| crystal | space group | system | theory | outward relaxation of surface Bi atoms relative to the slab center [Å] |
|---|---|---|---|---|
| SrBi3 | Pm-3m | (100) surface, ending in half a plane of Bi over SrBi | r2SCAN+rVV10 | -0.19 |